Calculated properties

Within PBEsol on HSE06 geometries, N on O's site next to interstitial H in MgO (Fm-3m) (charge -1, spin 1/2, about Cs symmetry, nucleus: O with 1 H at 1.92 Å and 6 Mg at 2.04 to 2.25 Å, 1.92 Å from the atom with the most spin) (remark: this charge is never the stable one) is found to have an isotropic part of the ¹⁷O hyperfine tensor of -84.4 MHz, an anisotropic part b of the ¹⁷O hyperfine interaction (A∥ = a_iso + 2b) of -18.5 MHz, an oxygen-17 quadrupole coupling constant (QCC) of -0.46 MHz and a Voronoi spin population of the atom of 0.116 electrons.
Within r2SCAN on HSE06 geometries, C on O's site next to Si on Al's site in α-Al2O3 (R-3c) (charge +1, spin 1, about C1 symmetry, nucleus: O with 4 Al at 1.85 to 1.99 Å, 2.66 Å from the atom with the most spin) (remark: in a test radical the isotropic part was over 25% off the all-electron value) is found to have an isotropic part of the ¹⁷O hyperfine tensor of -9.96 MHz and an anisotropic part b of the ¹⁷O hyperfine interaction (A∥ = a_iso + 2b) of -4.59 MHz.
Within HSE06, W on the Zr site in monoclinic ZrO2 (charge 0, spin 1, about C1 symmetry, nucleus: O with 1 W at 2.02 Å and 2 Zr at 2.07 to 2.18 Å, 2.02 Å from the atom with the most spin) is found to have an isotropic part of the ¹⁷O hyperfine tensor of -0.37 MHz, an anisotropic part b of the ¹⁷O hyperfine interaction (A∥ = a_iso + 2b) of -2.15 MHz, an oxygen-17 quadrupole coupling constant (QCC) of -2.22 MHz, a η of 0.71, a Voronoi spin population of the atom of 0.054 electrons and a local p-channel spin population (PAW-sphere projection) of 0.011 electrons.
Within HSE06, a pair made of a missing O atom and La on the Hf site in ordered Hf0.5Zr0.5O2 (Pc) (polar orthorhombic phase, Hf and Zr in alternate (001) planes, charge 0, spin 1/2, on the O site with 2 Hf and 1 Zr at a mean 2.11 Å, about C1 symmetry, nucleus: O with 2 Hf at 2.12 to 2.24 Å and 2 Zr at 2.15 to 2.20 Å, 2.2 Å from the atom with the most spin) is found to have an isotropic part of the ¹⁷O hyperfine tensor of -10.4 MHz, an anisotropic part b of the ¹⁷O hyperfine interaction (A∥ = a_iso + 2b) of -1.42 MHz, an oxygen-17 quadrupole coupling constant (QCC) of -1.23 MHz, a η of 0.28, a Voronoi spin population of the atom of 0.011 electrons and a Ns↑ − Ns↓ in the atom's PAW sphere of 0.001 electrons.
Hg on the Hf site in monoclinic HfO2 (charge -3, spin 1/2, about C1 symmetry, nucleus: O with 3 Hf at 2.09 to 2.14 Å, 2.59 Å from the atom with the most spin) was studied in DD-PBE0 on HSE06 geometries (remark: this charge is never the stable one), where its isotropic part of the ¹⁷O hyperfine tensor equals -46.4 MHz, its anisotropic part b of the ¹⁷O hyperfine interaction (A∥ = a_iso + 2b) equals -5.64 MHz, its oxygen-17 quadrupole coupling constant (QCC) equals 1.76 MHz and its Voronoi spin population of the atom equals 0.052 electrons.
Fe on the Y site in cubic Y2O3 (charge -2, spin 3/2, on the Y site with 6 O at a mean 2.28 Å, about C1 symmetry, nucleus: O with 3 Y at 2.17 to 2.23 Å, 2.84 Å from the atom with the most spin) was studied in HSE06, where its isotropic part of the ¹⁷O hyperfine tensor equals -2.14 MHz, its anisotropic part b of the ¹⁷O hyperfine interaction (A∥ = a_iso + 2b) equals -1.26 MHz, its oxygen-17 quadrupole coupling constant (QCC) equals -0.82 MHz, its η equals 0.59, its Voronoi spin population of the atom equals 0.014 electrons and its Ns↑ − Ns↓ in the atom's PAW sphere equals 0.001 electrons.
Pb on the Si site in low quartz (SiO2) (charge -1, spin 1/2, about C1 symmetry, nucleus: O with 2 Si at 1.62 Å, 3.28 Å from the atom with the most spin) was studied in PBEsol on HSE06 geometries, where its isotropic part of the ¹⁷O hyperfine tensor equals -8.90 MHz, its anisotropic part b of the ¹⁷O hyperfine interaction (A∥ = a_iso + 2b) equals -0.98 MHz, its oxygen-17 quadrupole coupling constant (QCC) equals -5.19 MHz and its Voronoi spin population of the atom equals 0.015 electrons.
A pair made of a missing O atom and Be on the Ga site in beta-Ga2O3 (charge 0, spin 1/2, on the Ga site with 4 O at a mean 1.84 Å and the O site with 3 Ga at a mean 1.91 Å, about Cs symmetry, nucleus: O with 4 Ga at 1.87 to 2.11 Å, 2.01 Å from the atom with the most spin, mean of 2 alike) was studied in HSE06 (remark: this charge is never the stable one), where its isotropic part of the ¹⁷O hyperfine tensor equals -51.0 MHz, its anisotropic part b of the ¹⁷O hyperfine interaction (A∥ = a_iso + 2b) equals -4.75 MHz, its oxygen-17 quadrupole coupling constant (QCC) equals -2.21 MHz, its η equals 0.47, its Voronoi spin population of the atom equals 0.041 electrons and its Ns↑ − Ns↓ in the atom's PAW sphere equals 0.005 electrons.